Calculated properties

- Zr5TiZn6 (space group Cmmm, orthorhombic), neutral zirconium vacancy (site 3 of 3), 36-site supercell: HSE06 DOS within ~0.4 eV of EF 0.498 states/eV per atom
- Zr2TaRh (space group P4/mmm), Hf substituting for Ta, 1 in 8: HSE06 (remark: doubtful: it includes the strain energy of another functional's geometry) energy of substitution -0.07 eV
- skippenite (Bi2Se2Te): r²SCAN+D3(BJ) cell length a 4.235 Å, c lattice constant 29.83 Å; vs measured: a = 4.183, c = 29.12 Å (skippenite)
- MgZrSc5Sn (space group Amm2, orthorhombic): PET-OMat-S (machine-learned potential) speed of sound (shear waves, polycrystal) 2.961 km/s, elastic Debye temperature θD 343.4 K
- Ca2BiAs (space group P4/mmm, tetragonal): r²SCAN+rVV10 DOS within ~0.4 eV of EF 0.390 states/eV per atom
- La4IrZn3 (space group Fmmm, orthorhombic): r2SCAN average volume per atom 25.4 A^3/atom
- Ta3Pt4 (space group I4/mmm, tetragonal), (110) surface, thickness t = 4.7 Å: optPBE-vdW (remark: doubtful) DOS within ~0.2 eV of EF 0.673 states/eV per atom
- ordered Ca2Zn0.5Cd0.5N2 (space group Cmmm, orthorhombic): PBEsol ΔEf -0.71 eV per atom
- RhCo3N (space group Pm-3m), neutral N vacancy, 40-atom cell: TASK DOS within ~0.4 eV of EF 0.801 states/eV per atom, spin polarization ratio near the Fermi energy -86.31 %, largest on-site spin moment 2.052 Bohr magnetons
- zirconium triselenide (space group P21/m, monoclinic), germanium atom occupying a selenium lattice site (site 2 of 3), 1-in-24 replacement: r²SCAN+rVV10 cell length a 5.319 Å, length of lattice vector b 3.757 Å, c lattice constant 9.632 Å, average distance from the dopant site to its nearest neighbor 2.438 Å, ΔV/V (per-atom volumes) -1.922 %
- Mg2TiIr5B2 (space group P4/mbm, tetragonal), tantalum atom occupying a titanium lattice site, 1-in-4 replacement: HSE06 (remark: doubtful) energy of substitution 0.60 eV
- CaBiS2Br (space group C2/m, monoclinic), (010) surface, thickness t = 4.0 Å: HSE06 theoretical electronic band gap 3.46 eV
- niobium ditelluride (space group P-6m2, hexagonal), 2D sheet, 2L: r²SCAN+D3(BJ) vacuum work function 5.23 eV
- Sc2Rh4Cu2B (space group I4/mmm, tetragonal), carbon atom occupying a boron lattice site, 1-in-4 replacement: HISS DOS within ~0.4 eV of EF 0.161 states/eV per atom
- Ti2NbGe6 (space group C222), (001) surface, 6.7 Å film: r2SCAN DOS within ~0.2 eV of EF 0.919 states/eV per atom
- Sr2Ir4SnSb3 (space group P-4m2, tetragonal): PBEsol DOS within ~0.4 eV of EF 0.547 states/eV per atom
- MgNi6As4 (space group P-6m2, hexagonal): PBEsol DOS within ~0.4 eV of EF 0.565 states/eV per atom
- ordered LiBr0.5I0.5 (space group Cm, monoclinic), (010) surface, thickness t = 4.3 Å: PET-OMat-S+D3(BJ) (machine-learned potential) specific surface energy 0.25 J/m^2
- Y2TiPt3Al4 (space group P-4m2), neutral Al-on-Pt antisite (8-fold site), 30-atom cell, from the pure elements: r²SCAN+SOC (remark: doubtful: it includes the strain energy of another functional's geometry) formation energy 1.50 eV
- fluorite-type cobalt disilicide, tin atom occupying a cobalt lattice site, 1-in-8 replacement: PBEsol DOS within ~0.4 eV of EF 0.228 states/eV per atom
- TiAgAl3 (space group P3m1, trigonal): r2SCAN average volume per atom 18.0 A^3/atom
- Rb2CuAuCl6 (space group I4/mmm, tetragonal), neutral rubidium vacancy, 40-site supercell: r2SCAN average outward relaxation of the first-neighbor shell around the defect 0.075 Å, max. displacement of host atoms 0.101 Å
- Ba2MgF6 (space group P-3m1, trigonal), (10-10) surface, thickness t = 19.9 Å: r2SCAN (remark: doubtful) theoretical electronic band gap 5.85 eV
- Ti4CuZn, (110) film, about 10 Å thick, with Ni for the outermost Cu: HSE06 DOS within ~0.2 eV of EF 0.400 states/eV per atom, spin polarization ratio near the Fermi energy -6.80 %, largest on-site spin moment 1.284 Bohr magnetons
- Pd8SbP2 (space group C2/m, monoclinic): HSEsol theoretical electronic band gap 0.00 eV
- Sr2Ir2GaGe (space group P4mm, tetragonal), zinc atom occupying a germanium lattice site, 1-in-4 replacement: PBEsol DOS within ~0.4 eV of EF 0.438 states/eV per atom
- β-PbO2 (space group P42/mnm), Sr substituting for Pb, 1 in 8: rSCAN (remark: doubtful: it includes the strain energy of another functional's geometry) energy of substitution 0.06 eV
- Ti5InBi2 (space group I4/mcm, tetragonal), (101) surface, thickness t = 12.0 Å: r2SCAN vacuum work function 3.96 eV
- Al2Si2O7 (space group P21/c, monoclinic), (010) surface, thickness t = 14.0 Å: N12-SX theoretical smallest valence-to-conduction band gap at the same k-point 6.462 eV
- ordered Cd0.25Zn0.75S0.75Se0.25 (space group Cm, monoclinic), neutral sulfur-on-selenium antisite, 32-site supercell: HSE06 theoretical maximum gap around the Fermi energy 2.632 eV, theoretical energy gap between occupied and unoccupied states 2.632 eV
- La2Ni2GeSi (space group P-6m2), Pt substituting for Ni (next to 3 Ge), 1 in 8: HSE06 energy of substitution -1.28 eV
- Cu4Sn3Bi (space group Pmm2), Cd substituting for Bi, 1 in 4: N12 (remark: doubtful: it includes the strain energy of another functional's geometry) energy of substitution 0.10 eV